Calculated properties

Calculations on the complex formed by germanium at a substitutional site and nitrogen at a substitutional site in elemental silicon-I (charge 0, spin 1/2, about C3v symmetry, nucleus: Si with 4 Si at 2.35 to 2.36 Å, 5.86 Å from the atom with the most spin, mean of 3 alike) with HSE06 (remark: sensitive to the k-mesh; the isotropic part lacks core polarization) yield an isotropic hyperfine constant a(²⁹Si) of -19.3 MHz and an A_dip(²⁹Si) (A∥ = A_iso + 2A_dip) of -2.09 MHz.
With r2SCAN-D4//ωB97X-D3(BJ), we obtain for the gas-phase dissociative ionization e⁻ + C4F10 → n-C4F9 + F⁺ + 2 e⁻ (parent molecule: decafluorobutane) a thermodynamic energy threshold E_thr at 0 K of 22.66 eV.
Calculations on the Σ13 (320)[001] symmetric tilt grain boundary in bcc W with PBEsol with spin–orbit coupling + Landauer transport (remark: the same calculation in r2SCAN missed its lab check) yield an AR of 1.31 fΩ m², a mean electron reflection probability of 50.4 % and a Landauer conductance per unit area of 0.3847 ×10¹⁵ S/m².
Calculations on monoclinic ZrO₂, space group P21/c, doped with samarium (12.5% of cation sites) and containing 3.12% compensating oxygen vacancies (σ = 0, single SQS configuration, Zr₂₈Sm₄O₆₂) with r2SCAN+rVV10 yield a mean static relative permittivity at constant strain of 19.8, a minimum principal static dielectric constant (clamped, constant strain) of 16.9, an intermediate principal low-frequency dielectric constant at constant strain, ionic plus electronic of 20.5 and a largest principal static relative permittivity ε^S of 22.1.
With r2SCAN+rVV10, we obtain for Pt(111) slab, initially bare, with O surface coverage of 30.0 atoms per square nanometre (surface unit cell of 0.80 nm²) (remark: a rebuilt layer, which a real surface needn't reach; r2SCAN+rVV10's magnetism here may be an artefact) a ⟨q_Bader⟩, added O, CN_Pt = 3 of -0.79 e and a mean O-Pt bond length for added oxygen bonded to 3 Pt of 2.052 Å.
Calculations on molybdenum substituting for antimony in rhombohedral diantimony tritelluride in #166 (best-case growth conditions for incorporation, μ_Mo = -0.48 eV and μ_Sb = 0 eV with the elemental standard states as zero) with r2SCAN+rVV10 with HSE06 band edges (remark: an unsure finite-size correction; not checked against measurements) yield a defect formation energy at the valence band maximum (q = +3) of 1.56 eV, a defect formation energy at the valence band maximum (q = 0) of 0.85 eV and a defect formation energy with EF halfway between the VBM and CBM of 0.85 eV.
With rev-vdW-DF2, we obtain for CN adsorbed on Ru(0001) already carrying 9.8 O adatoms per square nanometre (1.02 nm² surface supercell) a net adsorbate charge (Bader partitioning of the electron density) of -0.61 e, an adsorption-induced work function change of 0.14 eV and a highest harmonic vibrational frequency of the adsorbate of 1771 cm^-1.
Calculations on CHC adsorbed on Si-terminated HfSi(210) (axes b < c < a) with RPBE//rev-vdW-DF2 (remark: the same calculation in rev-vdW-DF2 missed its lab check) yield a reaction energy of formation from gaseous CH₄ and gaseous H₂ of 3.58 eV.
Calculations on Sn_S in free-standing monolayer 1T-HfS₂ with r2SCAN+rVV10 with spin–orbit coupling (remark: such values missed their lab check) yield a (-1/-2) charge transition level above the VBM of 2.15 eV, a (-1/-2) charge transition level below the CBM of -0.59 eV and a vacuum-referenced (-1/-2) charge transition level of -4.49 eV.
Calculations on the gas-phase dissociative ionization e⁻ + Ir(Me-amd)(CO) → Ir(CO) + Me-amd⁺ (rearranged) + 2 e⁻ (Me-amd: N,N'-dimethylacetamidinato) with ωB97M-V//ωB97X-D3(BJ) (remark: not checked against measurements) yield a thermodynamic energy threshold E_thr at 0 K of 11.62 eV.
Calculations on the reaction Ga (adatom) + Si (top layer) → Ga (top layer) + Si (adatom) (incorporation of an adatom) on clean Si(001)-(2×1) under −3.0% biaxial strain (surface cell area 2.22 nm²) with rev-vdW-DF2//r2SCAN+rVV10 (remark: not checked against measurements) yield an E_inc (negative = favorable) of 0.36 eV.
Calculations on gaseous MoO2Cl(OtBu) (name: (tert-butoxo)chlorodioxomolybdenum) with binary-encounter-Bethe (BEB) theory on Hartree-Fock orbitals with an ωB97M-V threshold (remark: not checked against measurements; Hartree-Fock's electronic state may differ from DFT's) yield a maximum of the total ionization cross section σ_ion(E) for electron collisions of 19.6 Å² and an electron energy at the ionization cross section maximum of 86 eV.
With transition-state theory on rev-vdW-DF2//r2SCAN+rVV10, we obtain for trichloro(cyclopentadienyl)hafnium adsorbed on hydroxylated monoclinic ZrO₂ (-111) surface with a bridging OH density of 4.5 nm⁻² (1.33 nm² surface unit cell, gas-phase pressure of 10 Pa) (remark: not checked against measurements; includes a rearrangement of the surface) a lg θeq for molecular adsorption at 250 °C, with no reactions considered of 0.0.
Calculations on the reaction Co(tmeda)Cl* + Al(CH3)2Cl2* → Co(tmeda)(CH3)Cl* + Al(CH3)Cl2* on Al/Co-terminated CoAl(110) (tmeda: tetramethylethylenediamine) with harmonic transition-state theory on optB88-vdW//rev-vdW-DF2 (remark: the same calculation in rev-vdW-DF2 missed its lab check on barriers; a bond is so stretched that an adsorbate may be little more than its pieces; a pose with a barely broken bond is lower; the barrier may be far too high, as the path may not begin at the reactant's lowest pose; only an estimate, as no saddle converged) yield a log10(kf/s⁻¹) at 200 °C, per site at unit coverages of -17.7, a log10(kf/s⁻¹) at 300 °C, per site at unit coverages of -12.6 and a log10(kf/s⁻¹) at 400 °C, per site at unit coverages of -9.0.
With ωB97M-V//ωB97X-D3(BJ), we obtain for removal of one neutral hydrogen atom from gaseous WHF₅⁻ to leave WF₅⁻ (remark: not checked against measurements) an E_diss at 0 K of 2.73 eV.
Calculations on the reaction [C2H3O2]* + HfI4 → I* + [C2H3O2]HfI3 at a full inhibitor layer of acetic acid (bound by AcOH + OH* → C2H3O2* + H2O; 3.4 per nm²) on amorphous SiO2 with 4.1 OH per nm² (1.45 nm² cell, gas at 10 Pa) with transition-state theory on ωB97M-V//r2SCAN+rVV10 (remark: not checked against measurements; one patch of a glass that a learned potential made; the slab has a lower form; with estimated vibrations) yield a base-10 logarithm of the unimolecular rate constant from the adsorbed state in s⁻¹ at 250 °C of -6.9.